crystal & space group & theory & result \\
\hline
RuMgO3 & Pnma, orthorhombic & PBE & ρ 5.636 g/cm³; avg. NN distance rNN 1.992 Å; lattice parameter along the a axis 5.274 Å; lattice parameter b 7.553 Å; c lattice constant 5.130 Å; shortest distance between ruthenium and a neighbouring atom 1.982 Å \\
Sr2AgAuAs2 & P-6m2 & PBE & ρ 6.824 g/cm³; avg. NN distance rNN 2.879 Å; lattice parameter along the a axis 4.550 Å; c lattice constant 8.550 Å; mean distance d_avg of the 3 nearest atoms from the As site 2.627 Å \\